Computed values

compound & case & theory & remark & result \\
\hline
near-interface H interstitial at coherently strained Al$_{0.5}$Ga$_{0.5}$N on GaN(0001) & 6.3 Å into Al$_{0.5}$Ga$_{0.5}$N from interface 1, Ga-face (0001) GaN against Al$_{0.5}$Ga$_{0.5}$N, bonded to 1 Ga + 1 N at charge +1 and to 2 Al + 1 Ga at charge -1 & HSE06 & one site in one model; a metastable level; the H stays a proton, with its electrons on the stack's own atoms; its depth differs with its charge; this method missed its lab check; includes rebonding & vertical charge transition level above the GaN VBM (charge -1 → 0) 0.87 eV; ionic relaxation energy in charge state 0 after a vertical transition from charge state -1 1.05 eV; mass-weighted structural difference between the equilibrium geometries in charge states 0 and -1 5.5 amu^½ Å \\
N on O's site near the interface of SiO2 on the polar faces of GaN & 1.2 Å into the amorphous SiO2 from interface 2, the N face, (000-1), of GaN against SiO2, at a site bonded to 2 Si & HSE06 & one site in one model; includes a wider rearrangement of the stack; not converged with the cell's size; this method missed its lab check & vertical charge transition level above the GaN VBM (charge +2 → +1) 1.56 eV; ionic relaxation energy in charge state +1 after a vertical transition from charge state +2 1.09 eV; vertical charge transition level above the GaN VBM (charge +1 → +2) -0.20 eV; ionic relaxation energy in charge state +2 after a vertical transition from charge state +1 0.67 eV; mass-weighted structural difference between the equilibrium geometries in charge states +2 and +1 2.1 amu^½ Å \\